DFT results

HSE06-D3(BJ)//r2SCAN+rVV10 predicts that the etch step (*O)3Si(OCH3) + HCl(g) → (*O)2SiCl(OCH3) + *OH (HCl breaking the Si-O back bond) on α-cristobalite SiO₂(101) with 4.9 OCH₃ per nm² (cell area 1.63 nm²) has a computed initial thin-slab band gap including surface states of 6.95 eV, a vacuum-aligned HOMO level of the starting slab of -7.59 eV, a pre-reaction lowest unoccupied energy level of the slab with respect to vacuum of -0.64 eV, a computed gap between the highest occupied and lowest unoccupied levels of the thin slab at the TS, including surface states of 6.70 eV and a computed bandgap of the thin slab with surface states in the adsorbed-product configuration of 6.87 eV.

HSE06-D3(BJ)//r2SCAN+rVV10 gives the etch step (*N)SiF3 + HF(g) + H2O(g) → *NH + H2O(g) + SiF4(g) (HF breaking the last Si-N back bond, with H2O as the proton's relay; once the site has reacted with 2 HF) on β-Si₃N₄(0001) slab covered with 6.0 F/nm² and 6.0 NH/nm² (cell area 1.50 nm²) (remark: one edge is a state of the slab's back) a computed initial thin-slab band gap including surface states of 4.99 eV, a vacuum-aligned HOMO level of the starting slab of -7.04 eV, a pre-reaction lowest unoccupied energy level of the slab with respect to vacuum of -2.06 eV, a computed post-step slab gap (thin slab, incl. surface states, free of gaseous products) of 4.99 eV, a highest occupied energy level of the slab relative to vacuum after the reaction step and removal of any gaseous product of -6.73 eV and a lowest unoccupied energy level of the slab relative to vacuum after the reaction step and removal of any gaseous product of -1.74 eV.

r2SCAN+rVV10 gives the reaction O-H* + AlMe2(OiPr) → O-AlMe(OiPr)* + CH4 (first ligand exchange) on Si(100)-2×1 saturated with coadsorbed OH and H (one pair per dimer, all OH on one side of the row) (cell area 1.18 nm²) (remark: its k-points omit Γ, so the gap may be too wide) a computed band gap of the thin slab before the reaction step (surface states included) of 1.55 eV, a computed gap between the highest occupied and lowest unoccupied levels of the thin slab at the transition state (surface states included) of 1.54 eV and a computed E_LUMO − E_HOMO of the thin slab after the step (surface states counted, any volatile product removed) of 1.53 eV.